{"compound": "MgPdO3", "space_group": "R3c", "method": "DFT (r2SCAN)", "distance to the next valence band [eV]": 0.16}
{"compound": "ordered Cs₀.₅Rb₀.₅ZnAs", "space_group": "P3̄m1", "method": "r²SCAN+rVV10", "distance to the next valence band [eV]": 0.00}
{"compound": "CsAuBr₂Cl", "space_group": "I4/mmm", "method": "r²SCAN+rVV10", "distance to the next valence band [eV]": 0.87}
{"compound": "Ra2HgF6", "space_group": "Immm", "method": "DFT (r2SCAN)", "distance to the next valence band [eV]": 0.00}
{"compound": "C₂H₇AsO₂", "space_group": "C2/c", "method": "r²SCAN+rVV10", "distance to the next valence band [eV]": 0.00}
{"compound": "SrAgP", "space_group": "I4₁md", "method": "DFT (r2SCAN)", "distance to the next valence band [eV]": 0.53}
{"compound": "RaPtPoO₆", "space_group": "P312", "method": "DFT (r2SCAN)", "distance to the next valence band [eV]": 0.06}
{"compound": "Nb2Te4O13", "space_group": "P-1", "method": "DFT (r2SCAN)", "distance to the next valence band [eV]": 0.01}